* rock salt PbSe (Fm-3m), Al at an interstitial site: DD-RSH-CAM (remark: a further charge may be stable; a lower state may be missing; this method missed its lab check) highest thermodynamically stable charge state 3 e, lowest stable charge state q 0.00 e
* the reaction Si3H8* → SiH3SiH2SiH2* + H* on Co/Si-terminated CoSi(100) precovered with 3.2 Me-amd per nm², 1.56 nm² cell, Me-amd: N,N'-dimethylacetamidinate: harmonic transition-state theory on RPBE//rev-vdW-DF2 (remark: the layer rearranges into a lower form than its reference; the layer has a lower arrangement that the search missed) base-10 logarithm of the per-site reverse rate constant in s⁻¹ at 300 °C and unit coverages 6.7
* cubic ZnTe (F-43m), Cu on the Zn site, net spin 1 μB at charge 0 and 0 μB at charge -1: HISS (remark: such values missed their lab check) vertical emission energy for radiative electron capture at charge state 0 2.32 eV, E_opt (vertical), hole photoionization to the valence band from charge 0 0.30 eV
* bare Pt(111), C atom (in C11H10Co2O5; bonded to 2 C and 2 Co) of the adsorbed product of the step CCTBA → CO* + C11H10Co2O5* (CCTBA dissociates at its Co-C bond), coverage 0.94 per nm²: PBEsol ΔSCF on r²SCAN+rVV10 geometries (remark: not checked against measurements; the program warned about the relaxation's electronic state; the product may have lower forms) core-level C 1s binding-energy shift (relative to C bonded to 2 C and 2 Co in gaseous CCTBA, after adding the adsorbate-free surface's work function) -1.17 eV
* one extra Mo atom in a BPSG network with three B and two P to every 14 Si, charge 0, mean over cells: PBEsol on r²SCAN geometries (remark: not checked against measurements; the glass is a bond-switching model; a lower path may be missing; an electronic state is unsure) effective migration barrier over 10 Å, measured from the lowest site 4.15 eV
* InP (F-43m), interstitial H at the In core of the Lomer edge dislocation, Burgers vector 1/2⟨110⟩, line along ⟨110⟩, glide plane (001), core structure: 5/7 ring, one defect per 16.7 Å of line: r²SCAN (remark: this method missed its lab check in Si; includes the potential of a charged line, which depends on the cell; the crystal between the cell's cores is strongly sheared) binding energy to the dislocation in charge state +1 (positive = attractive) 1.19 eV
* antimony interstitial in amorphous Ni50Ta50, relaxed from the largest voids, mean over sites: PBEsol on r²SCAN geometries (remark: not checked against measurements; a learned potential made the glass; other atoms move most in some hops) saddle-point energy of the lowest-barrier hop relative to bulk Sb 2.45 eV
* C (Fd-3m), B on C's site next to a vacancy of C, net spin 0 μB at charge +1 and 1 μB at charge 0: r²SCAN (remark: such barriers missed their lab check, and real ones can be far lower) classical hole-capture energy barrier from the crossing of the configuration-coordinate curves, initial charge 0 0.36 eV, activation barrier for capture of a hole at charge 0, Marcus model 0.33 eV